First-principles data

Task: estimate the r²SCAN+rVV10 result for melt-quenched amorphous 47.2In2O3·42.5ZnO·10.2Ga2O3 (remark: a learned potential made the glass).
Answer: mass per unit volume 6.372 g/cm^3, modulus of elasticity 106 GPa, avg. CN of cations 5.07, average bond distance 2.090 angstrom and ΔEf -1.75 eV per atom

Task: estimate the r²SCAN result for amorphous Co77B23 (remark: a learned potential made the glass).
Answer: mass per unit volume 8.304 g/cm^3, CN_avg 12.1, average bond distance 2.383 angstrom and ΔEf 0.0210 eV per atom

Task: estimate the r²SCAN+rVV10 result for melt-quenched amorphous Si52C38H10 (2.221 g/cc) (remark: a learned potential made the glass).
Answer: modulus of elasticity 139 GPa, average bond distance 1.985 angstrom, ΔEf 0.235 eV per atom and P -5.7 GPa

Q: What does r²SCAN with HSE06's shift give for amorphous Si64Ba36 oxide (remark: a learned potential made the glass)?
A: The computed Eg (Tauc) is 6.12 eV and the refractive index n at λ = 633 nm is 1.623.

Task: estimate the r²SCAN result for melt-quenched amorphous 72.6ZrO2·27.4Al2O3 (remark: a learned potential made the glass).
Answer: static dielectric constant 17.6

Q: What does HSE give for amorphous Si65Y35 oxynitride with 27% N (remark: a learned potential made the glass)?
A: The computed gap with tail states is 4.43 eV.

Task: estimate the r²SCAN result for amorphous Sn67In33 oxide (remark: a learned potential made the glass).
Answer: static dielectric constant 15.5

Task: estimate the r²SCAN with HSE06's shift result for melt-quenched amorphous 40SiO2·31ZrO2·14.8Al2O3·14.2B2O3 (remark: a learned potential made the glass).
Answer: computed Eg (Tauc) 5.67 eV and refractive index n at λ = 633 nm 1.695

Q: What does r²SCAN give for melt-quenched amorphous Al0.79La0.21O1.091N0.273 (remark: a learned potential made the glass)?
A: The static dielectric constant is 13.0.

Q: What does r²SCAN give for amorphous Ti55Hf45 oxide (remark: a learned potential made the glass)?
A: The static dielectric constant is 25.1.

Q: What does r²SCAN with HSE06's shift give for melt-quenched amorphous 49Ga2O3·29Al2O3·22In2O3 (remark: a learned potential made the glass)?
A: The refractive index n at λ = 633 nm is 1.881.

Task: estimate the r²SCAN with HSE06's shift result for melt-quenched amorphous 72.9SiO2·10.5Li2O·16.6ZrO2 (remark: a learned potential made the glass).
Answer: computed Eg (Tauc) 6.10 eV and refractive index n at λ = 633 nm 1.611